compound	space group	system	experiment	method	result
Sc3BO6	Pnma	(021)-oriented surface	-	r2SCAN meta-GGA	specific surface energy 1.37 J m-2
Ni2Ga2Si	P-3m1	-	-	r2SCAN meta-GGA	shear modulus μ 82 GPa; elastic modulus (E) 210 GPa
alpha-Zn2SiO4	-	-	band gap = 5.4 eV (willemite)	DD-r2SCANH with spin-orbit coupling	theoretical band gap 6.74 eV
LuNiP	P6_3/mmc	(10-14)-oriented surface	-	RPBE	adsorption energy of intact N2 (RPBE) -0.63 eV
calcite-type InBO3	-	-	-	an optimally tuned hybrid (PBE-based, with a spin-orbit correction)	min. direct gap minus E_g (optimally tuned hybrid DFT) 0.49 eV
BaSiSe3	C2/m	-	-	r2SCAN+rVV10	elongation of the Wulff shape 1.06; Wulff shape flatness 1.606; percentage area of the main crystallographic form in the equilibrium habit 31 %; mean specific surface energy of the Wulff polyhedron 0.35 J m-2; E_form (5 nm NP) -1.246 eV/atom; degree of sphericity of the equilibrium crystal habit 0.88
Rb2SiF6	Fm-3m	-	-	G0W0 with spin-orbit coupling	theoretical band gap 12.70 eV
ordered W0.75Mo0.25Se2	P-6m2	-	-	G0W0@r2SCAN	theoretical E_g^QP (G₀W₀) 1.38 eV